Computed values

Calculations on the etch step (*O)SiF3 + FNO(g) → *ONO + SiF4(g) (FNO breaking the last Si-O back bond; once the site has reacted with 1 HF) on non-crystalline SiO2 bearing 4.1 fluorine atoms per nm² (surface Si with pre-reaction bonds to F of 1.56, 1.57 and 1.57 Å and to O of 1.61 Å, of which the 1.61 Å one breaks, lateral cell area 1.45 nm²) with r2SCAN+rVV10 (remark: one patch of a glass that a learned potential made; one site of one small amorphous model; the surface is metastable, as it has a lower form) yield a change in the cell's outward dipole (after the step, with any gaseous product gone, from the surface before the step) of 0.17 e Å. With r2SCAN+rVV10, we obtain for the etch step F2(g) → F (on a further Si) + F (on the site's neighbour Si and the site's own Si), with the surface's Si-Si (the named bond) parted (the first reaction of F2 near the Si-Si back bond of (*Ge)(*Si)(*SiF)SiF; Ge in place of one of the site's Si neighbours) on F-terminated Si(100)-(2×1) (one F per dimer atom) (1.18 nm² supercell) a change in the cell's outward dipole (with the products adsorbed, from the surface before the step) of -0.01 e Å.